Calculated properties

When the reaction O-H* + Ru(EtCp)(NC4H4) → O-Ru(EtCp)* + pyrrole (Ru(EtCp)(NC4H4) = (ethylcyclopentadienyl)(pyrrolyl)ruthenium) at a full inhibitor layer of acetic acid (bound by AcOH + OH* → C2H3O2* + H2O; 3.4 per nm²) on OH-terminated amorphous SiO2 (4.1 OH nm⁻²) (1.45 nm² periodic slab, gas held at 10 Pa) is calculated with transition-state theory on ωB97M-V//r2SCAN+rVV10 (remark: not checked against measurements; from a constrained structure, not a true saddle; one patch of a glass that a learned potential made; the slab has a lower form; with estimated vibrations), the Arrhenius activation energy of the reaction from the adsorbed state (250 °C) is 2.57 eV, the log10 of the rate constant of the reaction from the adsorbed state in s⁻¹ (250 °C) is -13.0, the log10 of the reverse rate constant in s⁻¹ (250 °C) is 0.4 and the log10 of the reaction probability per collision (250 °C) is -23.7.

When the reaction [C6H4S]H* + RuO4 → [C6H4S]ORuO2(OH)* at a full inhibitor layer of benzenethiol (bound by PhSH + NH2* → C6H5S* + NH3; 3.4 per nm²) on amorphous Si3N4 with 4.3 NH2 and 4.3 NH per nm² (1.16 nm² cell, gas at 10 Pa) is calculated with transition-state theory on optB88-vdW//r2SCAN+rVV10 (remark: not checked against measurements; its edge-sharing tetrahedra may be unusually reactive; one patch of a glass that a learned potential made; the slab has a lower form; with estimated vibrations), the Arrhenius activation energy of the reaction from the adsorbed state (250 °C) is 0.67 eV, the log10 of the rate constant of the reaction from the adsorbed state in s⁻¹ (250 °C) is 5.5, the log10 of the reverse rate constant in s⁻¹ (250 °C) is -2.9 and the log10 of the reaction probability per collision (250 °C) is -6.8.